DFT results

Q: What does r2SCAN+rVV10 give for FrKS in P4/nmm?
A: The in-plane (ab) hole effective mass is 2.0 m0 and the m_h* (∥ c) is 3.5 m0.

Q: What does r2SCAN give for GdSi2 in P6/mmm?
A: The Re(ε) at 633 nm is -9.2 and the ε_2 at 633 nm is 21.

Q: What does r2SCAN give for LaRu₂SnP in P4/nmm?
A: The principal EFG component V_zz at the P site is -3.38 ×10²¹ V/m² and the P-site field-gradient asymmetry parameter is 0.00.

Q: What does r2SCAN+rVV10 give for CsTmS2 in R-3m?
A: The bulk modulus B is 50 GPa.

Task: estimate the r2SCAN result for Sc₃TiIn₄ in P4/mmm.
Answer: ρλ along the worst axis 47.9 ×10⁻¹⁶ Ω m² and current spin polarization -3 %

Task: estimate the r2SCAN+rVV10 result for C₁₆H₁₆N₂OS in P1̄.
Answer: average C Bader charge 0.14 e, average H Bader charge 0.10 e, average O Bader charge -1.22 e, average N Bader charge -1.32 e and average S Bader charge -0.03 e

Q: What does r2SCAN give for HfRuRhZn in Pmmm?
A: The λ_dip (reflectance) is 720 nm and the reflectance at the dip is 40 %.

Q: What does r2SCAN give for hafnium silicon selenide (HfSiSe) in P4/nmm?
A: The unscreened Drude plasma energy is 3.51 eV, the smallest principal Drude plasma energy ħω_p is 1.27 eV, the lowest-energy plasmon is 19.98 eV, the solar absorptance at zero transmittance is 56 %, the daylight transmittance of a 10 nm film is 44 % and the bandwidth of hyperbolic dispersion is 0.37 eV.

Q: What does r2SCAN give for SrRhGa11 in C2/m?
A: The minimum Ga–Ga interatomic distance is 2.58 angstrom, the Rh–Ga nearest-neighbor distance is 2.58 angstrom and the Sr–Ga nearest-neighbor distance is 3.32 angstrom.

Task: estimate the HSE06 result for Mg₂ScMoO₆ in P1.
Answer: maximum absolute local magnetic moment on Mo (atomic-sphere integration) 0.48 μB

Q: What does r2SCAN give for CaLaMg₂ in P4/mmm?
A: The ω_p is 3.43 eV, the √⟨v_F²⟩ is 3.87 ×10⁵ m/s, the ρ_0λ product is 17.7 ×10⁻¹⁶ Ω m², the lowest Drude plasma frequency is 2.99 eV, the largest principal value of ω_p is 3.64 eV and the product of resistivity and electron mean free path along the most favourable axis is 15.9 ×10⁻¹⁶ Ω m².

Q: What does r2SCAN give for La2PtCu2 in C2/m?
A: The imaginary part of the interband dielectric function at 3 eV is 12 and the imaginary part of the interband dielectric function at 5 eV is 6.3.